First-principles data

Formula; Space group; System; Theory; Remark; Result
(101) chalcopyrite ZnSiAs2 surface; -; terminated by a half-occupied layer of As, with Zn beneath, from the bulk band edges; r2SCAN meta-GGA; -; ionisation energy 4.84 eV
(10-10) MnZnS2 surface; P3m1, trigonal; ZnS-terminated, with MnS beneath, from the bulk band edges; HSE06 hybrid DFT; -; electron affinity 3.46 eV
PdRhBa4; C2/c, monoclinic; -; r2SCAN+rVV10; -; "bulk layer spacing d 8.83 Å; minimum interatomic separation between neighbouring layers 4.39 Å"
Cu2TlTeCl8; P-1, triclinic; -; r2SCAN+rVV10; -; magnetization M 0.08 μB/atom
IrCr2Te6; C2/m, monoclinic; -; r2SCAN+rVV10; -; "exfoliation energy normalised by in-plane area 28.5 meV/Å²; exfoliation energy E_exf 124 meV per atom; exfoliation energy of the unrelaxed monolayer 38.4 meV/Å²; single-layer electronic density of states at the Fermi energy 0.43 per eV per atom; work function W of the 2D sheet 5.38 eV"
(110) wurtzite-stannite MnCu2GeSe4 surface; -; MnSe-terminated, with CuSe beneath, from the bulk band edges; HSE06 hybrid DFT; -; ionisation energy 5.58 eV
K2ZrB2O6; R-3m, rhombohedral; interstitial Zr (Zr_{i}), in the growth regime where the defect forms most readily; r2SCAN with HSE06 band edges; further charges may be stable; formation energy (EF = Eg/2) 5.37 eV
low quartz (SiO2); -; F replacing O paired with As replacing Si (F_{O}–As_{Si}); HSE06 hybrid DFT; -; "pairing energy (Fermi energy at the valence band edge, > 0 is attractive) -1.06 eV; pairing energy (Fermi energy at mid-gap, > 0 is attractive) 3.16 eV; pairing energy (Fermi energy at the conduction band edge, > 0 is attractive) 0.58 eV"
ScY3O6; Ia-3, cubic; interstitial Sc (Sc_{i}); r2SCAN with HSE06 band edges; -; "E(3+/2+) - E_VBM 3.72 eV; E_CBM - E(3+/2+) 1.65 eV; E(2+/1+) - E_VBM 4.44 eV; E_CBM - E(2+/1+) 0.92 eV; E(1+/0) - E_VBM 4.61 eV; E_CBM - E(1+/0) 0.76 eV"
YCo3O6; C2/m; O vacancy, site 8j at 0.23 0.33 0.69; HSE06 hybrid DFT; -; "E(1+/0) - E_VBM 1.50 eV; E_CBM - E(1+/0) 2.67 eV; E(0/1−) - E_VBM 2.37 eV; E_CBM - E(0/1−) 1.80 eV; E(1−/2−) - E_VBM 3.55 eV; E_CBM - E(1−/2−) 0.62 eV"
(001) SrZnCrP2O8 surface; P-1, triclinic; Sr-terminated, with O beneath; r2SCAN+U; -; μ_loc (topmost Cr atoms) 3.06 μB
ZnBe2S3; Fdd2; N on S's site, site 16b at 0.02 0.42 0.62; HSE06 hybrid DFT; further charges may be stable; "E(1+/1−) - E_VBM 0.37 eV; E_CBM - E(1+/1−) 3.73 eV"